Computed values

r2SCAN run on rhombohedral CsCrGeSeS3 (0001) surface in No. 148 finished: ionisation energy = 4.4 eV